Computed values

| compound | symmetry | case | method | mean screening shift of the Ir 4f7/2 core level [eV] |
|---|---|---|---|---|
| Gd2MgIr2 | Immm | element: Ir | DFT (r2SCAN) | 0.21 |